Simulation summary

r²SCAN gives cobalt palladium germanide (CoPdGe₄) (space group R3̄m, #166) an electrons per atom (filled shells, Ge 4p) of 2.6 and a band centre from the Fermi level (filled shells, Ge 4p) of -4.11 eV.

r²SCAN gives intermetallic Mg₅Zn₂Sn (space group I4/mcm, #140) an electrons per atom (filled shells, Zn 3d) of 10, a band centre from the Fermi level (filled shells, Zn 3d) of -7.68 eV, an electrons per atom (filled shells, Sn 5s) of 1.8, a band centre from the Fermi level (filled shells, Sn 5s) of -7.71 eV, an electrons per atom (filled shells, Sn 5p) of 4.3 and a band centre from the Fermi level (filled shells, Sn 5p) of -2.75 eV.

r²SCAN gives intermetallic LiZn₁₃ (space group Fm3̄c, #226) an electrons per atom (filled shells, Zn 3d) of 10 and a band centre from the Fermi level (filled shells, Zn 3d) of -7.78 eV.

r²SCAN gives Ag7Au2In2Sn (space group Imm2) an electrons per atom (filled shells, Ag 4d) of 9.8, a band centre from the Fermi level (filled shells, Ag 4d) of -4.98 eV, an electrons per atom (filled shells, Au 5d) of 9.7, a band centre from the Fermi level (filled shells, Au 5d) of -4.63 eV, an electrons per atom (filled shells, In 5s) of 1.4 and a band centre from the Fermi level (filled shells, In 5s) of -5.84 eV.

r²SCAN predicts that intermetallic Au₃SnBi (space group P2₁/c, #14) has an electrons per atom (filled shells, Au 5d) of 9.7, a band centre from the Fermi level (filled shells, Au 5d) of -4.67 eV, an electrons per atom (filled shells, Sn 5s) of 1.7, a band centre from the Fermi level (filled shells, Sn 5s) of -7.02 eV, an electrons per atom (filled shells, Sn 5p) of 2.5 and a band centre from the Fermi level (filled shells, Sn 5p) of -3.51 eV.

r²SCAN gives YW₂Si₂C (space group P4/mmm, #123) an electrons per atom (filled shells, C 2p) of 3.3 and a band centre from the Fermi level (filled shells, C 2p) of -4.89 eV.

r²SCAN gives Fr₂AlTe₃O₁₂ (space group R3̄m, #166) an electrons per atom (filled shells, O 2p) of 5.0 and a band centre from the Fermi level (filled shells, O 2p) of -2.43 eV.

r²SCAN predicts that intermetallic YPdZn₄ (space group F4̄3m, #216) has an electrons per atom (filled shells, Y 4d) of 2.8, a band centre from the Fermi level (filled shells, Y 4d) of -3.16 eV, an electrons per atom (filled shells, Pd 4d) of 9.4, a band centre from the Fermi level (filled shells, Pd 4d) of -3.50 eV, an electrons per atom (filled shells, Zn 3d) of 10 and a band centre from the Fermi level (filled shells, Zn 3d) of -8.25 eV.